DFT results

## hexagonal La₂O₃, Ni substitutional on La, charge 0, spin 3/2, about C3v symmetry, nucleus: La with 7 O at 2.36 to 2.77 Å, 3.93 Å from the atom with the most spin, mean of 6 alike
PBEsol on HSE06 geometries results
spin-up minus spin-down electron count in the atom's Voronoi cell: 0.008 electrons

## zircon-type HfSiO₄, Mn substitutional on Hf, charge +2, spin 5/2, about Cs symmetry, nucleus: O with 1 Si at 1.72 Å and 1 Mn at 2.07 Å, 2.07 Å from the atom with the most spin
r²SCAN on HSE06 geometries results
spin-up minus spin-down electron count in the atom's Voronoi cell: 0.628 electrons

## diamond cubic Si (space group Fd-3m), N on Si's site next to S on Si's site, charge 0, spin 1/2, about C3v symmetry, nucleus: Si with 1 N at 1.83 Å and 3 Si at 2.36 to 2.42 Å, 4.58 Å from the atom with the most spin, mean of 3 alike
r²SCAN on HSE06 geometries results
remark: the cell is far too small for this state; sensitive to the k-mesh
spin-up minus spin-down electron count in the atom's Voronoi cell: 0.021 electrons

## ferroelectric orthorhombic HfO₂, Si–N complex (Si_{Hf}–N_{O}), charge 0, spin 1/2, on the O site with 3 Hf at a mean 2.10 Å, about C1 symmetry, nucleus: Si with 4 O at 1.69 to 1.97 Å and 1 N at 1.83 Å, part of the defect, 1.83 Å from the atom with the most spin
DD-PBE0 on HSE06 geometries results
remark: this charge is never the stable one; the electron may be partly the host's own
spin-up minus spin-down electron count in the atom's Voronoi cell: -0.011 electrons

## zinc blende GaAs, S–N complex (S_{As}–N_{As}), charge 0, spin 1/2, about Cs symmetry, nucleus: Ga with 4 As at 2.45 to 2.47 Å, 7.57 Å from the atom with the most spin
r²SCAN on HSE06 geometries results
remark: this charge is never the stable one; probably depends on the cell's size
spin-up minus spin-down electron count in the atom's Voronoi cell: 0.013 electrons

## 4H-SiC, Ti–S complex (Ti_{Si}–S_{C}), 4H polytype, charge 0, spin 1, on the quasi-cubic site of C and the quasi-cubic site of Si, about C3v symmetry, nucleus: Si with 4 C at 1.81 to 1.91 Å, 3.17 Å from the atom with the most spin, mean of 6 alike
r²SCAN on HSE06 geometries results
spin-up minus spin-down electron count in the atom's Voronoi cell: 0.016 electrons

## ordered Hf₀.₅Zr₀.₅O₂ (space group Pc), Al–Al complex (Al_{Zr}–Al_{Zr}), polar orthorhombic phase, Hf and Zr in alternate (001) planes, charge -1, spin 1/2, about C1 symmetry, nucleus: Hf with 7 O at 2.06 to 2.33 Å, 3.48 Å from the atom with the most spin
PBEsol on HSE06 geometries results
remark: this charge is never the stable one
spin-up minus spin-down electron count in the atom's Voronoi cell: 0.000 electrons

## monoclinic ZrO₂, Ti–La complex (Ti_{Zr}–La_{Zr}), charge -2, spin 1/2, about C1 symmetry, nucleus: Zr with 7 O at 2.06 to 2.23 Å, 3.27 Å from the atom with the most spin
r²SCAN on HSE06 geometries results
spin-up minus spin-down electron count in the atom's Voronoi cell: 0.000 electrons

## β-Si₃N₄, Ir substitutional on Si, charge 0, spin 1/2, about Cs symmetry, nucleus: Si with 4 N at 1.71 to 1.72 Å, 3.14 Å from the atom with the most spin
DD-PBE0 on HSE06 geometries results
spin-up minus spin-down electron count in the atom's Voronoi cell: 0.007 electrons

## zinc-blende SiGe (space group F-43m), Zn on Si's site, an ordered alloy, charge -1, spin 1/2, about Cs symmetry, nucleus: Ge with 4 Si at 2.40 to 2.41 Å, 3.89 Å from the atom with the most spin
r²SCAN on HSE06 geometries results
remark: probably depends on the cell's size
spin-up minus spin-down electron count in the atom's Voronoi cell: 0.026 electrons

## alpha-Al₂O₃ (space group R3̄c), Tc substitutional on Al, charge +1, spin 3/2, about C3 symmetry, nucleus: Tc with 6 O at 1.96 to 2.00 Å, part of the defect and with the most spin
HSE06 results
spin-up minus spin-down electron count in the atom's Voronoi cell: 2.383 electrons
s-orbital spin population in the atom's PAW sphere: 0.010 electrons
net p-electron spin within the atom's projector augmented-wave sphere: 0.011 electrons
atomic d spin population ρd (PAW sphere): 2.284 electrons
f-orbital spin population in the atom's PAW sphere: 0.002 electrons

## alpha-quartz SiO₂ (space group P3₂21), F–Zr complex (Fᵢ–Zr_{Si}), charge 0, spin 1/2, about C1 symmetry, nucleus: F with 1 O at 2.05 Å, 1 Zr at 2.07 Å and 1 Si at 2.34 Å, part of the defect, 2.05 Å from the atom with the most spin
r²SCAN on HSE06 geometries results
spin-up minus spin-down electron count in the atom's Voronoi cell: 0.230 electrons

## α-Ge, substitutional Pt impurity, at the measured lattice, charge +1, spin 1/2, about C3v symmetry, nucleus: Pt with 4 Ge at 2.41 Å, part of the defect and with the most spin
HSE06 results
remark: sensitive to the k-mesh
spin-up minus spin-down electron count in the atom's Voronoi cell: 0.237 electrons
s-orbital spin population in the atom's PAW sphere: -0.001 electrons
net p-electron spin within the atom's projector augmented-wave sphere: 0.023 electrons
atomic d spin population ρd (PAW sphere): 0.089 electrons

## ZrSiO₄ (space group I4₁/amd), vacancy–P complex (Va_{Zr}–P_{Si}), charge 0, spin 1/2, about C1 symmetry, nucleus: P with 4 O at 1.50 to 1.57 Å, part of the defect, 3.28 Å from the atom with the most spin
r²SCAN on HSE06 geometries results
remark: this charge is never the stable one
spin-up minus spin-down electron count in the atom's Voronoi cell: 0.000 electrons

## cubic Y₂O₃, Al substitutional on Y, charge -1, spin 1/2, on the Y site with 6 O at a mean 2.28 Å, about C1 symmetry, nucleus: Y with 6 O at 2.22 to 2.38 Å, 3.83 Å from the atom with the most spin
PBEsol on HSE06 geometries results
spin-up minus spin-down electron count in the atom's Voronoi cell: 0.090 electrons

## wurtzite ZnO, vacancy–Ag complex (Va_{Zn}–Ag_{Zn}), charge -2, spin 1/2, about Cs symmetry, nucleus: Ag with 4 O at 1.97 to 2.39 Å, part of the defect and with the most spin
r²SCAN on HSE06 geometries results
spin-up minus spin-down electron count in the atom's Voronoi cell: 0.393 electrons

## anatase TiO₂ (space group I4₁/amd), Ni substitutional on Ti, charge -1, spin 1/2, about D2d symmetry, nucleus: Ti with 6 O at 1.93 to 2.03 Å, 2.99 Å from the atom with the most spin, mean of 4 alike
DD-PBE0 on HSE06 geometries results
spin-up minus spin-down electron count in the atom's Voronoi cell: 0.002 electrons

## zinc-blende InP (space group F-43m), P on In's site next to a vacancy of In, charge 0, spin 1/2, about Cs symmetry, nucleus: P with 4 P at 2.18 to 2.27 Å, part of the defect, 6.6 Å from the atom with the most spin
r²SCAN on HSE06 geometries results
remark: a lower, rearranged state exists
spin-up minus spin-down electron count in the atom's Voronoi cell: 0.000 electrons

## wurtzite GaN (space group P63mc), F on N's site next to In on Ga's site, charge +1, spin 1/2, about Cs symmetry, nucleus: Ga with 4 N at 1.93 to 1.95 Å, 3.26 Å from the atom with the most spin, mean of 2 alike
DD-PBE0 on HSE06 geometries results
remark: this charge is never the stable one
spin-up minus spin-down electron count in the atom's Voronoi cell: 0.006 electrons

## 2H-AlN, vacancy–Si complex (Va_{Al}–Si_{Al}), charge +1, spin 3/2, about C1 symmetry, nucleus: Al with 4 N at 1.87 to 1.89 Å, 1.87 Å from the atom with the most spin
DD-PBE0 on HSE06 geometries results
remark: the ground state is unsure
spin-up minus spin-down electron count in the atom's Voronoi cell: 0.002 electrons